{"formula": "hexagonal Pd6Ge2Si", "sg": "P-6, hexagonal", "xc": "SevenNet-l3i5 (machine-learned potential)", "energy difference ΔE with respect to the P-62m arrangement having 50% dissimilar-atom pairs [meV per atom]": 18.77}